transition-state theory on ωB97M-V//r2SCAN+rVV10 run on methylated amorphous SiO2 with 2.8 × 10¹⁴ Si-CH3/cm² and 1.4 × 10¹⁴ OH/cm² (SiOCH model), reaction ethanedithiol → C2H5S2* + H* (by S-H scission, opening one of the surface's Si-O bonds; ethanedithiol = 1,2-ethanedithiol), 1.45 nm² supercell, gas pressure 10 Pa (remark: r2SCAN+rVV10 missed its lab check on sticking probabilities; one patch of a glass that a learned potential made; the slab may have a lower form) finished: Arrhenius activation energy of the surface reaction starting from the adsorbed state at 250 °C = 1.55 eV, base-10 logarithm of the unimolecular rate constant from the adsorbed state in s⁻¹ at 250 °C = -3.1, log10 of the reverse rate constant in s⁻¹ at 250 °C = 2.7, log10 of the site-normalised forward rate (s⁻¹) at 250 °C, reverse step neglected = -8.4
transition-state theory on rev-vdW-DF2//r2SCAN+rVV10 run on OH- and NH-terminated β-Si3N4(0001) (6.0 OH/nm², 6.0 NH/nm²), reaction O-H* + Ru(dmpd)2 → O-Ru(dmpd)* + Hdmpd (Ru(dmpd)2 = bis(2,4-dimethylpentadienyl)ruthenium), 1.50 nm² supercell, gas pressure 10 Pa (remark: this method missed its lab check on sticking probabilities; a lower path may exist; the saddle may be that of another motion; the slab has a lower form) finished: Arrhenius activation energy of the surface reaction starting from the adsorbed state at 250 °C = 0.98 eV, base-10 logarithm of the unimolecular rate constant from the adsorbed state in s⁻¹ at 250 °C = 3.4, log10 of the reverse rate constant in s⁻¹ at 250 °C = 9.0, log10 of the fraction of impinging molecules that react at 250 °C = -8.2
transition-state theory on r2SCAN+rVV10 run on amorphous Al2O3 with 7.2 OH per nm², reaction Ru(PhEt)(Et-chd) → Ru(PhEt)* + Et-chd (Ru(PhEt)(Et-chd) = (1-ethyl-1,4-cyclohexadiene)(ethylbenzene)ruthenium), 1.11 nm² cell, gas at 10 Pa (remark: this method missed its lab check on sticking probabilities; a lower path may exist; an upper limit; from a constrained structure, not a true saddle; one patch of a glass that a learned potential made; the slab has a lower form; with estimated vibrations) finished: Arrhenius activation energy of the surface reaction starting from the adsorbed state at 250 °C = 2.52 eV, log10(ν / s⁻¹) of the reaction out of the adsorbed state at 250 °C = 12.3, base-10 logarithm of the unimolecular rate constant from the adsorbed state in s⁻¹ at 250 °C = -12.1, log10 of the fraction of impinging molecules that react at 250 °C = -20.4
transition-state theory on optB88-vdW//r2SCAN+rVV10 run on bare amorphous HfO2 surface, reaction MoCl5 → MoCl4* + Cl* at a full inhibitor layer of butanethiol (bound by BuSH → C4H9S* + H*; 0.8 per nm²), 1.19 nm² supercell, gas pressure 10 Pa (remark: not checked against measurements; from a constrained structure, not a true saddle; its electronic state is in doubt; one patch of a glass that a learned potential made; with estimated vibrations) finished: Arrhenius activation energy of the surface reaction starting from the adsorbed state at 400 °C = 0.72 eV, base-10 logarithm of the unimolecular rate constant from the adsorbed state in s⁻¹ at 400 °C = 7.8, log10 of the reverse rate constant in s⁻¹ at 400 °C = 5.8, log10 of the site-normalised forward rate (s⁻¹) at 400 °C, reverse step neglected = 4.1
transition-state theory on r2SCAN+rVV10 run on clean Ru(0001), reaction Hf(NMe2)4 → C8H23HfN4* + H* (by C-H scission; Hf(NMe2)4 = tetrakis(dimethylamido)hafnium) at a full inhibitor layer of iodoethane (bound by EtI → C2H4* + I* + ½ H2; 2.5 per nm²), less one molecule per cell,, 1.57 nm² supercell, gas pressure 10 Pa (remark: not checked against measurements; the inhibitors move aside, over an unknown barrier; with estimated vibrations) finished: Arrhenius activation energy of the surface reaction starting from the adsorbed state at 250 °C = 0.55 eV, log10(ν / s⁻¹) of the reaction out of the adsorbed state at 250 °C = 13.1, base-10 logarithm of the unimolecular rate constant from the adsorbed state in s⁻¹ at 250 °C = 7.8, log10 of the fraction of impinging molecules that react at 250 °C = -2.6
transition-state theory on rev-vdW-DF2//r2SCAN+rVV10 run on clean W(110), reaction Mo(C6H6)2 → C12H11Mo* + H* (by C-H scission) at a full inhibitor layer of bis(dimethylamino)dimethylsilane (bound by SiMe2(NMe2)2 → SiC4H12N* + C2H6N*; 1.3 per nm²), less one molecule per cell,, 1.48 nm² supercell, gas pressure 10 Pa (remark: not checked against measurements; with estimated vibrations) finished: Arrhenius activation energy of the surface reaction starting from the adsorbed state at 250 °C = 0.32 eV, base-10 logarithm of the unimolecular rate constant from the adsorbed state in s⁻¹ at 250 °C = 10.0, log10 of the reverse rate constant in s⁻¹ at 250 °C = 7.2
transition-state theory on ωB97M-V//r2SCAN+rVV10 run on AlN(0001), with NH2 on three in four of the top Al atoms and NH3 on the rest, reaction N-H* + butanal → N-(butanal·H)*, 1.00 nm² cell, gas at 10 Pa (remark: r2SCAN+rVV10 missed its lab check on sticking probabilities; a lower, reacted state exists; the polar slab has an unscreened field) finished: Arrhenius activation energy of the surface reaction starting from the adsorbed state at 250 °C = 0.90 eV, base-10 logarithm of the unimolecular rate constant from the adsorbed state in s⁻¹ at 250 °C = 2.0, log10 of the reverse rate constant in s⁻¹ at 250 °C = 10.4, log10 of the site-normalised forward rate (s⁻¹) at 250 °C, reverse step neglected = -5.8
transition-state theory on rev-vdW-DF2//r2SCAN+rVV10 run on TiN(100) (clean surface), reaction Mo(PhEt)2 → C16H19Mo* + H* (by C-H scission, on the surface's metal atoms; Mo(PhEt)2 = bis(ethylbenzene)molybdenum) at a full inhibitor layer of acetylacetone (enol) (bound by Hacac → C5H7O2* + ½ H2; 3.4 per nm²), less one molecule per cell,, 1.78 nm² supercell, gas pressure 10 Pa (remark: not checked against measurements; its electronic state is in doubt; with estimated vibrations) finished: Arrhenius activation energy of the surface reaction starting from the adsorbed state at 250 °C = 2.04 eV, base-10 logarithm of the unimolecular rate constant from the adsorbed state in s⁻¹ at 250 °C = -6.9, log10 of the fraction of impinging molecules that react at 250 °C = -20.4
transition-state theory on r2SCAN+rVV10 run on clean Mo(110), reaction Mo(PhEt)2 → C16H19Mo* + H* (by C-H scission; Mo(PhEt)2 = bis(ethylbenzene)molybdenum) at a full inhibitor layer of pyridine (bound by pyridine → C5H4N* + ½ H2; 4.6 per nm²), less one molecule per cell,, 1.54 nm² supercell, gas pressure 10 Pa (remark: not checked against measurements; a spectator ligand has slipped on or left its metal; with estimated vibrations) finished: Arrhenius activation energy of the surface reaction starting from the adsorbed state at 250 °C = 1.54 eV, log10(ν / s⁻¹) of the reaction out of the adsorbed state at 250 °C = 12.5, base-10 logarithm of the unimolecular rate constant from the adsorbed state in s⁻¹ at 250 °C = -2.4, log10 of the reverse rate constant in s⁻¹ at 250 °C = 1.0